r2SCAN run on Sc5ZrCo4 (space group P4/mmm) finished: mean net atomic charge of Sc from Bader analysis = 1.36 e, mean net atomic charge of Zr from Bader analysis = -0.63 e, mean net atomic charge of Co from Bader analysis = -1.55 e